Calculated properties

compound	case	method	remark	stable charge across the gap of bixbyite In2O3 [e]
extra hydrogen atom in an interstitial position near the boundary between Al2O3 (amorphous) and In2O3(001) (bixbyite)	depth of 4.9 Å in amorphous Al2O3 from interface 2, 1 O neighbor(s) in charge state +1, 2 Al neighbor(s) in charge state -1	r2SCAN	one site in one model; shallow levels aren't counted	1